{"compound": "amorphous In-Ga-Zn-O (In:Ga:Zn = 1:4:1)", "system": "O atom (bonded to 3 Ga; 2.95 Å from the defect) at interstitial H (charge +1; as a hydroxyl; nearest metals Ga at 2.5 Å, Ga at 2.5 Å, Ga at 2.7 Å, Ga at 2.7 Å and Ga at 2.8 Å)", "method": "LAK on r²SCAN geometries", "remark": "such values missed their lab check; a learned potential made the glass", "quadrupole coupling C_Q of ¹⁷O [MHz]": 4.18}
{"compound": "amorphous InGaZnO4 (cooled at 270 K/ps)", "system": "O atom (bonded to 2 Ga and 1 Zn; 2.62 Å from the defect) at interstitial H (charge -1; as H on metal; nearest metals Zn at 1.6 Å, Ga at 2.4 Å, Ga at 2.6 Å, Zn at 3.3 Å and Zn at 3.4 Å)", "method": "HSE06 on r²SCAN geometries", "remark": "such values missed their lab check; a learned potential made the glass; usually not the lowest form at this charge; includes a lasting rearrangement of the glass", "quadrupole coupling C_Q of ¹⁷O [MHz]": 5.37}